Computed values

V4SiSe4S4 (space group F-43m)
functional: r²SCAN
energy by which the lowest altermagnetic ordering is favored over its best non-AM competitor: -7.4 meV per magnetic atom

CoO2 (space group C2/m)
functional: r2SCAN+U
energy by which the lowest altermagnetic ordering is favored over its best non-AM competitor: -12.9 meV per magnetic atom

YFe2Al (space group Pmma)
functional: r²SCAN
energy by which the lowest altermagnetic ordering is favored over its best non-AM competitor: -273.3 meV per magnetic atom